Compound & Symmetry & Method & Remark & Result \\
\hline
Sc$_{3}$HfSn$_{2}$N$_{2}$ & P3m1, No. 156 & HSE06 & - & DOS within ~0.2 eV of E$_{F}$ 0.293 states/eV per atom \\
YCu3P & P4mm & mBEEF & - & DOS within ~0.2 eV of E$_{F}$ 0.321 states/eV per atom \\
CoBi$_{2}$O$_{6}$ & P-31m, No. 162 & PBEsol & doubtful: two programs disagree under PBEsol & DOS within ~0.2 eV of E$_{F}$ 0.518 states/eV per atom; maximum local spin moment 2.171 Bohr magnetons \\
MoCu & P6$_{3}$/mmc, No. 194 & LDA & - & DOS within ~0.2 eV of E$_{F}$ 1.161 states/eV per atom; Fermi velocity averaged over the Fermi surface 2.685 10⁵ m/s \\
MgAgCu$_{2}$ & P4/mmm, No. 123 & WC & - & DOS within ~0.2 eV of E$_{F}$ 0.305 states/eV per atom; Fermi velocity averaged over the Fermi surface 10.56 10⁵ m/s \\
MnWV$_{4}$ & F-43m, No. 216 & TPSS & - & DOS within ~0.2 eV of E$_{F}$ 0.853 states/eV per atom; degree of spin polarisation around E$_{F}$ 63.96 %; maximum local spin moment 2.865 Bohr magnetons \\
Sc$_{2}$ZrAg$_{3}$ & P4/mmm, No. 123 & r2SCAN & - & DOS within ~0.2 eV of E$_{F}$ 0.970 states/eV per atom; intraband plasma frequency ω$_{p}$ (isotropic average) 4.450 eV; ω$_{p}$ (basal plane) 4.612 eV; c-axis Drude plasma frequency 4.106 eV; product of resistivity and electron mean free path, averaged over directions 10.10 10⁻¹⁶ Ω m²; in-plane ρ$_{0}$ × λ (⊥ c) 9.300 10⁻¹⁶ Ω m² \\
Mo$_{2}$SiC & Imm2, No. 44 & HSE06 & - & DOS within ~0.2 eV of E$_{F}$ 0.426 states/eV per atom; Fermi velocity averaged over the Fermi surface 4.858 10⁵ m/s \\